Calculated properties

Crystal & System & Theory & Remark & Result \\
\hline
InGaZnO$_4$ quenched into the amorphous state at 270 K ps⁻¹ & O atom (bonded to 1 In, 1 Ga and 1 Zn; to 1 In, 1 Ga and 2 Zn without the defect; 2.86 Å from the defect) at an O vacancy (charge 0; the missing O was bonded to 1 In and 2 Zn; nearest metals Zn at 1.4 Å, In at 1.7 Å, Zn at 1.8 Å, In at 3.2 Å and Zn at 3.5 Å) & HSE06 on r2SCAN geometries & such values missed their lab check; a learned potential made the glass; the structure isn't a minimum in HSE06; the sign means little, as η is near 1 & ¹⁷O quadrupolar coupling constant C_Q -5.14 MHz \\
a-SiO$_2$ slab with 4.1 surface OH per nm² & reaction O-H* + HfCpCl3 → O-Hf(C5H5)Cl2* + HCl (HfCpCl3 = trichloro(cyclopentadienyl)hafnium) at a full inhibitor layer of bis(dimethylamino)dimethylsilane (bound by SiMe2(NMe2)2 + H* → SiC4H12N* + C2H7N; 2.1 per nm²), 1.45 nm² supercell & r2SCAN+rVV10 & one patch of a glass that a learned potential made; the slab has a lower form & d$_{TS}$(H–Cl), reacting atoms 1.46 Å; d$_{TS}$(Hf–O), reacting atoms 2.09 Å; d(O–H)_TS, shortest of 3 reacting pairs 1.01 Å; maximum reacting O-H separation at the transition state among 3 1.55 Å; d$_{TS}$(Hf–Cl), reacting atoms 2.74 Å \\